Simulation summary

## In₃Sr (space group Pm3̄m)
r2SCAN results
volume: 28.2 Å³/atom